Computed values

| Compound | Space group | System | Functional | Remark | Surface energy [J/m²] |
|---|---|---|---|---|---|
| tetragonal Ru4 Ta5 W1(110) surface | P4/mmm | thickness t = 4.5 Å | DFT-r2SCAN | - | 2.41 |
| tetragonal Cu1 Rh1 Si2 Zr1(100) surface | I-4m2 | thickness t = 5.6 Å | DFT-r2SCAN | - | 2.25 |
| tetragonal Ni6 Pd1 Pt2(100) surface | P42/mnm | thickness t = 15.3 Å | PET-OMat-S (machine-learned potential) | - | 2.26 |
| LaTiSb2 | P4/nmm | (101) surface, 11.9 Å film | OFR2 | doubtful: it includes the strain energy of another functional's geometry | 1.03 |
| hexagonal Ga2 Ir1(10-10) surface | P-62m | thickness t = 18.4 Å | HISS | doubtful: it includes the strain energy of another functional's geometry | 1.59 |
| Ta8Pt | Fmmm | (001) surface, 13.6 Å film | DFT-HSE06 | doubtful: it includes the strain energy of another functional's geometry | 3.06 |
| Co2Pd2Ni3 | R3m | (11-20) surface, 6.4 Å film | EAM (force field) | - | 1.85 |
| LaPdCuGa | R3m | (11-20) surface, 6.5 Å film | DFT-PBEsol | - | 1.21 |